First-principles data

When the band of the S-H stretch of SH2 bonded to Zn (the 5th highest in wavenumber of 6 such; one mode per cell) on mixed adlayer of H2S, SH and H on sphalerite-structure ZnS(110), formed by adsorbing one molecule per top-layer Zn and dissociating a third of the molecules (1.2 nm² cell) is calculated with r²SCAN+rVV10, the harmonic wavenumber is 2259 cm-1, the anharmonic wavenumber (Morse estimate) is 2079 cm-1 and the harmonic wavenumber with D in place of H is 1624 cm-1.
When an ordered monolayer of the phosphonic acid C18H39O3P (R-PO(OH)2 → RPO3* + H2, R = octadecyl) on bare Cu(100) (3.94 molecules per nm², 1 per cell) is calculated with r²SCAN+rVV10 on rev-vdW-DF2 geometries (remark: this kind of calculation missed its lab check; such changes were mostly too negative), the change in work function on coating is -0.01 eV.
When the reaction AlCpCl2* → AlCl2* + (Cp)* on Al-terminated Al3Ti(110) is calculated with optB88-vdW//rev-vdW-DF2 (remark: this method puts whole depositions too far uphill), the reaction energy (each species adsorbed separately) is 0.25 eV.
When a surface O atom (bonded to H and 2 Zn; accepting an H bond from O; 0.2 Å above the adsorbate-free surface's top heavy atom) beside the adsorbed product of the step O-InMe2* + H2O → O-InMe(OH)* + CH4 (earlier: InMe3 binds at O-H and loses Me as CH4) on hydroxyl-terminated wurtzite ZnO(0001) with bridging OH at a surface density of 5.6 nm⁻² (coverage 0.92 per nm²) is calculated with HSE06 ΔSCF on r²SCAN+rVV10 geometries (remark: its lab check passed, but had no case like this; the slab has an unscreened polarization field; the slab's own field lowers the top's lines by roughly 0.2 eV against the substrate's; the product may have lower forms), the core-level O 1s binding energy (from the vacuum level of the adsorbate-free surface, calibrated to one measured line) is 534.48 eV and the core-level O 1s binding-energy shift (relative to the substrate's own line) is 1.36 eV.
When monoclinic (P21/c) HfO2 with Gd on 3.12% of the cation sites and F on 1.56% of the anion sites (stress-free, one quasi-random Hf31GdO63F cell) is calculated with r²SCAN+rVV10, the effective coordination number of F is 2.9 and the mean bond length of F is 2.186 Å.
We ran r²SCAN+rVV10 on the polar Pca2₁ phase of HfO2 with 3.12 cat.% Mg and compensating vacancies on 1.56% of O sites ((111) film at +3% biaxial strain, one quasi-random Hf31MgO63 cell, uniform polarization reversal through the tetragonal structure) (remark: the tetragonal structure is no minimum here, so the path may pass by others) and found that its mean travel of the anions relative to the cations is 0.456 Å and its effective charge of an anion over its travel is -1.93 e.
When the 180° domain wall on (010) in polar orthorhombic (Pca21) Hf0.625Zr0.375O2 (with the tetragonal pattern reversed and the polar layers in register, which is locally Pbca, one random arrangement of 168 sites) is calculated with LDA on r²SCAN+rVV10 geometries (remark: not checked against measurements), the wall energy is -35 mJ/m² and the mean barrier for the wall to move one step, held flat (with oxygen crossing the cation plane) is 256 mJ/m².
When β-molybdenum(III) chloride is calculated with RPBE//rev-vdW-DF2 (remark: not checked against measurements; open d shells are described poorly without a U), the harmonic free energy of formation at 200 °C (from solid Mo and Cl2 gas at 1 bar) is -0.492 eV/atom, the harmonic free energy of formation at 300 °C (from solid Mo and Cl2 gas at 1 bar) is -0.431 eV/atom and the harmonic free energy of formation at 400 °C (from solid Mo and Cl2 gas at 1 bar) is -0.371 eV/atom.